First-principles data

Calculations on P4/mmm CoPt(001) on F-43m AlAs(100) with r2SCAN+rVV10 with HSE06 band edges (remark: this method failed a lab check: a barrier's change between two metals on one substrate) yield an n-type barrier height of 1.05 eV and a p-type barrier height of 0.931 eV.
Calculations on Li (110)/BaO-terminated BaZrO3 (001) with r2SCAN+rVV10 with HSE06 band edges yield an n-type barrier height of 0.700 eV.
Calculations on Fm-3m Cu (100) deposited on Fm-3m LiCl (100) with r2SCAN+rVV10 with HSE06 band edges (remark: this method failed a lab check: a barrier's change between two metals on one substrate) yield an n-type barrier height of 3.47 eV and a p-type barrier height of 4.42 eV.
With r2SCAN+rVV10 with HSE06 band edges, we obtain for Fm-3m Al (111) deposited on Fm-3m PbF2 (111) (remark: this method failed a lab check: a barrier's change between two metals on one substrate) an n-type barrier height of 1.43 eV and a p-type barrier height of 4.00 eV.